First-principles data

DFT-HSE06 gives an interstitial Ir atom in gallium arsenide (GaAs) (ground-state configuration in each charge state) a relaxation volume in charge state -1 with the Fermi level at the valence band maximum of 17.0 Å3, a relaxation volume for q = -1, EF at the CBM of -1.7 Å3, a (dE_f/dε_∥)_min over orientations, (001) biaxial strain, tension positive, q = -1, EF = E_VBM of -102 meV/%, a maximum dE_f/dε over defect orientations for biaxial tensile strain in the (001) plane, q = -1, EF at the VBM of -62 meV/%, a strain sensitivity of the defect formation energy under [110] uniaxial tensile stress, signed minimum over orientations (q = -1, Fermi level at VBM) of -59 meV/% and a max. dE_f/dε over orientations (uniaxial stress ∥ [110], tensile ε > 0, q = -1, EF = E_VBM) of -30 meV/%.
DFT-HSE06 predicts that Tc incorporated on the Al sublattice in alpha-Al₂O₃ (space group No. 167) (ground-state configuration in each charge state) (remark: not checked against measurements) has a relaxation volume in charge state -1 with the Fermi level at the valence band maximum of 9.4 Å3 and a relaxation volume for q = -1, EF at the CBM of 1.2 Å3.
DFT-r2SCAN gives Ta on Hf's site next to Y on Hf's site in HfZrO4 (space group Pc) (an ordered alloy, in its lowest form at each charge) (remark: not checked against measurements) a defect relaxation volume for q = 0 of 3.7 Å3, a rate of change of formation energy with (001) in-plane biaxial tensile strain at charge 0 of -68 meV/% and a dE_f/dε (uniaxial stress ∥ [100], tensile ε > 0, q = 0) of -22 meV/%.
DFT-r2SCAN gives Sn incorporated on the Si sublattice adjacent to an interstitial Na atom in α-quartz O₂Si (space group No. 154) (ground-state configuration in each charge state) (remark: not checked against measurements) a relaxation volume in charge state +1 with the Fermi level at the valence band maximum of 25.9 Å3, a relaxation volume for q = +1, EF at the CBM of 40.8 Å3, a strain derivative of the defect formation energy, dE_f/dε, for biaxial tension in the (001) plane, q = +1, EF at the VBM of -110 meV/%, a strain sensitivity of the defect formation energy under [100] uniaxial tensile stress, signed minimum over orientations (q = +1, Fermi level at VBM) of -80 meV/% and a max. dE_f/dε over orientations (uniaxial stress ∥ [100], tensile ε > 0, q = +1, EF = E_VBM) of 22 meV/%.
DFT-r2SCAN predicts that S hopping between interstitial positions in titanium silicide (TiSi) (space group No. 62) (highest-energy TS for 3D migration, S coordination: 2 Si + 3 Ti) (remark: rough, from a coarse k-mesh) has a defect relaxation volume of 23.7 Å3.
DD-r²SCAN predicts that Sr incorporated on the Zr sublattice adjacent to Ta incorporated on the Zr sublattice in baddeleyite (O₂Zr) (ground-state configuration in each charge state) (remark: not checked against measurements) has a relaxation volume in charge state -1 with the Fermi level at the valence band maximum of 8.7 Å3, a relaxation volume for q = -1, EF at the CBM of 8.4 Å3, a strain derivative of the defect formation energy, dE_f/dε, for biaxial tension in the (001) plane, q = -1, EF at the VBM of -197 meV/% and a strain derivative of the defect formation energy under uniaxial tension along [100], charge state -1, Fermi level at the VBM of -91 meV/%.
DD-r²SCAN predicts that N incorporated on the O sublattice adjacent to N incorporated on the O sublattice in rhombohedral perovskite AlLaO₃ (ground-state configuration in each charge state) (remark: rough, as the host's stress is far from linear; depends on the cell's size; not checked against measurements) has a relaxation volume in charge state +4 with the Fermi level at the valence band maximum of 19.5 Å3, a relaxation volume for q = +4, EF at the CBM of 14.2 Å3, a strain derivative of the defect formation energy, dE_f/dε, for biaxial tension in the (001) plane, q = +4, EF at the VBM of -351 meV/%, a strain sensitivity of the defect formation energy under [100] uniaxial tensile stress, signed minimum over orientations (q = +4, Fermi level at VBM) of -116 meV/% and a max. dE_f/dε over orientations (uniaxial stress ∥ [100], tensile ε > 0, q = +4, EF = E_VBM) of -50 meV/%.
DD-r²SCAN predicts that B on Ga's site next to Fe on Ga's site in wurtzite GaN (space group P63mc) (in its lowest form at each charge) (remark: not checked against measurements) has a relaxation volume in charge state +1 with the Fermi level at the valence band maximum of -6.1 Å3, a relaxation volume for q = +1, EF at the CBM of -0.1 Å3, a strain derivative of the defect formation energy, dE_f/dε, for biaxial tension in the (001) plane, q = +1, EF at the VBM of 57 meV/%, a strain sensitivity of the defect formation energy under [100] uniaxial tensile stress, signed minimum over orientations (q = +1, Fermi level at VBM) of -14 meV/% and a max. dE_f/dε over orientations (uniaxial stress ∥ [100], tensile ε > 0, q = +1, EF = E_VBM) of 73 meV/%.
DFT-r2SCAN gives an interstitial Ta atom in monoclinic HfO₂ (ground-state configuration in each charge state) (remark: not checked against measurements) a relaxation volume in charge state +1 with the Fermi level at the valence band maximum of 14.6 Å3, a relaxation volume for q = +1, EF at the CBM of 15.5 Å3, a strain derivative of the defect formation energy, dE_f/dε, for biaxial tension in the (001) plane, q = +1, EF at the VBM of -193 meV/% and a strain derivative of the defect formation energy under uniaxial tension along [100], charge state +1, Fermi level at the VBM of -58 meV/%.
DFT-HSE06 predicts that C incorporated on the P sublattice adjacent to antisite P on the In sublattice in indium phosphide (InP) (ground-state configuration in each charge state) has a relaxation volume in charge state -1 with the Fermi level at the valence band maximum of -27.6 Å3, a relaxation volume for q = -1, EF at the CBM of -41.7 Å3, a strain derivative of the defect formation energy, dE_f/dε, for biaxial tension in the (001) plane, q = -1, EF at the VBM of 111 meV/%, a strain sensitivity of the defect formation energy under [110] uniaxial tensile stress, signed minimum over orientations (q = -1, Fermi level at VBM) of 51 meV/% and a max. dE_f/dε over orientations (uniaxial stress ∥ [110], tensile ε > 0, q = -1, EF = E_VBM) of 58 meV/%.
DD-r²SCAN predicts that Cl incorporated on the C sublattice adjacent to P incorporated on the C sublattice in 4H-CSi (ground-state configuration in each charge state) (remark: not checked against measurements) has a defect relaxation volume for q = 0 of 26.0 Å3, a rate of change of formation energy with (001) in-plane biaxial tensile strain at charge 0 of -697 meV/%, a minimum ∂E_form/∂ε over orientations, uniaxial tension along [100] with lateral relaxation, charge state 0 of -300 meV/% and a maximum ∂E_form/∂ε over orientations, uniaxial tension along [100] with lateral relaxation, charge state 0 of -233 meV/%.
DFT-HSE06 gives interstitial Ru in anatase TiO2 (space group I41/amd) (in the lowest form on its migration path) (remark: a rival form or path lies close; not checked against measurements) a relaxation volume in charge state +4 with the Fermi level at the valence band maximum of 17.6 Å3 and a relaxation volume for q = +4, EF at the CBM of 16.8 Å3.
DFT-HSE06 gives Y incorporated on the Ga sublattice in gallium phosphide (GaP) (ground-state configuration in each charge state) (remark: not checked against measurements) a defect relaxation volume for q = 0 of 19.5 Å3, a rate of change of formation energy with (001) in-plane biaxial tensile strain at charge 0 of -122 meV/% and a dE_f/dε (uniaxial stress ∥ [110], tensile ε > 0, q = 0) of -60 meV/%.
DD-r²SCAN gives Ga incorporated on the Mg sublattice adjacent to a missing Mg atom in magnesium oxide (MgO) (ground-state configuration in each charge state) (remark: not checked against measurements) a defect relaxation volume for q = 0 of 0.0 Å3.
DFT-HSE06 gives S incorporated on the As sublattice adjacent to a missing In atom in CuAu-I ordered In₀.₅Ga₀.₅As (ordered alloy, lowest-energy configuration for each charge state) (remark: the spin is unsure; not checked against measurements) a defect relaxation volume for q = 0 of -21.7 Å3, a rate of change of formation energy with (001) in-plane biaxial tensile strain at charge 0 of 160 meV/%, a min. dE_f/dε over orientations (uniaxial stress ∥ [100], tetragonal cell, tensile ε > 0, q = 0) of 44 meV/% and a formation energy change per unit tensile strain under uniaxial stress along [100] (tetragonal axes), highest value over orientations, q = 0 of 112 meV/%.
DD-r²SCAN predicts that Al incorporated on the Si sublattice adjacent to C incorporated on the N sublattice in β-N₄Si₃ (ground-state configuration in each charge state) (remark: not checked against measurements) has a relaxation volume in charge state +1 with the Fermi level at the valence band maximum of 5.8 Å3 and a relaxation volume for q = +1, EF at the CBM of 8.1 Å3.
DFT-r2SCAN gives an interstitial Cl atom in W (space group No. 223) (lowest-energy site, Cl coordinated by 5 W) (remark: rough, from a coarse k-mesh) a defect relaxation volume of 16.3 Å3.
DFT-HSE06 predicts that Ge incorporated on the Y sublattice adjacent to an O interstitial in cubic O₃Y₂ (ground-state configuration in each charge state) (remark: not checked against measurements) has a relaxation volume in charge state +1 with the Fermi level at the valence band maximum of -5.1 Å3, a relaxation volume for q = +1, EF at the CBM of -0.5 Å3, a (dE_f/dε_∥)_min over orientations, (001) biaxial strain, tension positive, q = +1, EF = E_VBM of 27 meV/%, a maximum dE_f/dε over defect orientations for biaxial tensile strain in the (001) plane, q = +1, EF at the VBM of 61 meV/%, a strain sensitivity of the defect formation energy under [110] uniaxial tensile stress, signed minimum over orientations (q = +1, Fermi level at VBM) of -18 meV/% and a max. dE_f/dε over orientations (uniaxial stress ∥ [110], tensile ε > 0, q = +1, EF = E_VBM) of 51 meV/%.
DD-r²SCAN predicts that a tellurium divacancy in zinc telluride (ZnTe) (ground-state configuration in each charge state) (remark: the pair may not be bound; not checked against measurements) has a relaxation volume in charge state +4 with the Fermi level at the valence band maximum of 69.3 Å3, a relaxation volume for q = +4, EF at the CBM of 136.9 Å3, a (dE_f/dε_∥)_min over orientations, (001) biaxial strain, tension positive, q = +4, EF = E_VBM of -203 meV/%, a maximum dE_f/dε over defect orientations for biaxial tensile strain in the (001) plane, q = +4, EF at the VBM of -196 meV/%, a strain sensitivity of the defect formation energy under [110] uniaxial tensile stress, signed minimum over orientations (q = +4, Fermi level at VBM) of -104 meV/% and a max. dE_f/dε over orientations (uniaxial stress ∥ [110], tensile ε > 0, q = +4, EF = E_VBM) of -90 meV/%.
RPBE predicts that a Zn-vacancy complex in Au (in the lowest-lying minimum on its diffusion path) (remark: a rival form or path lies close; the same calculation in PBEsol missed its lab check) has a defect relaxation volume of -10.5 Å3.
DFT-HSE06 gives Mg incorporated on the Ga sublattice adjacent to S incorporated on the O sublattice in monoclinic Ga₂O₃ (ground-state configuration in each charge state) (remark: the pair may not be bound; not checked against measurements) a relaxation volume in charge state -1 with the Fermi level at the valence band maximum of 13.8 Å3, a relaxation volume for q = -1, EF at the CBM of 6.3 Å3, a strain derivative of the defect formation energy, dE_f/dε, for biaxial tension in the (001) plane, q = -1, EF at the VBM of -142 meV/% and a strain derivative of the defect formation energy under uniaxial tension along [100], charge state -1, Fermi level at the VBM of -10 meV/%.
DFT-HSE06 gives C incorporated on the B sublattice adjacent to C incorporated on the B sublattice in c-BN (ground-state configuration in each charge state) (remark: the pair may not be bound; not checked against measurements) a relaxation volume in charge state +2 with the Fermi level at the valence band maximum of -2.0 Å3, a relaxation volume for q = +2, EF at the CBM of -1.0 Å3, a (dE_f/dε_∥)_min over orientations, (001) biaxial strain, tension positive, q = +2, EF = E_VBM of 76 meV/%, a maximum dE_f/dε over defect orientations for biaxial tensile strain in the (001) plane, q = +2, EF at the VBM of 89 meV/%, a strain sensitivity of the defect formation energy under [110] uniaxial tensile stress, signed minimum over orientations (q = +2, Fermi level at VBM) of 38 meV/% and a max. dE_f/dε over orientations (uniaxial stress ∥ [110], tensile ε > 0, q = +2, EF = E_VBM) of 49 meV/%.
DFT-r2SCAN predicts that Y on Ca's site next to interstitial F in CaF2 (space group Fm-3m) (in its lowest form at each charge) (remark: not checked against measurements) has a relaxation volume in charge state +1 with the Fermi level at the valence band maximum of 6.3 Å3 and a relaxation volume for q = +1, EF at the CBM of 17.0 Å3.
DFT-r2SCAN predicts that Br trapped at a vacancy of Si in Ti5Si3 (space group P63/mcm) (Br next to 9 Ti and 2 Si) (remark: rough, from a coarse k-mesh) has a defect relaxation volume of 2.1 Å3.